Calculated properties

compound & method & remark & isotropic pressure [GPa] \\
\hline
non-crystalline Si:H (24 at.% H, mass density 2.240 g cm⁻³) & r2SCAN+rVV10 & a learned potential made the glass & 4.8 \\